{"formula": "ordered CsHg₀.₅Zn₀.₅F₃", "sg": "No. 187", "xc": "DFT-HSE06", "calculated band gap [eV]": 4.44}
{"formula": "LiZn₂AlTe₄", "sg": "No. 82", "xc": "HSEsol", "calculated band gap [eV]": 2.43}